DFT results

At the r²SCAN+D3(BJ) level, Bi5SbTe2S7 (Cm) shows a heat of formation of -0.4 eV/atom.
According to DFT-LDA, monoclinic In2Hf2O7 (C2/m) (remark: doubtful: it includes the strain energy of another functional's geometry) has a heat of formation of -2.8 eV/atom.
According to DFT (PBEsol), tetragonal V5RhPt4 (P4/mmm) has a heat of formation of -0.5 eV/atom.
According to BEEF-vdW, cubic Ba4MgCd3 (Im-3m) has a heat of formation of -0.3 eV/atom.
At the r²SCAN-L level, RuRh3 (I4/mmm) shows a heat of formation of 0.0 eV/atom.
At the GAM level, a sheet of Nb4GeSe8 (C2/m) (1 layer) (remark: doubtful: it includes the strain energy of another functional's geometry) shows a heat of formation of -0.4 eV/atom.
At the DFT (r2SCAN) level, trigonal Cr2Al (P-3m1) shows a heat of formation of 0.0 eV/atom. Experimentally, Cr2Al (C11, I4/mmm) has a formation enthalpy of -32.7 kJ/mol.
At the PET-OMat-S+D3(BJ) (machine-learned potential) level, monoclinic WMoS2Te2 (Pm) shows a heat of formation of -0.5 eV/atom.